Mg3ZnO4 (I4/mmm); r2SCAN; hole effective mass in the heaviest direction: 50 m₀; hole density-of-states effective mass: 3.21 m₀; VB1–VB2 splitting at the VBM: 0.78 eV; smallest separation ΔE_min to the next band for near-edge hole states: 0.70 eV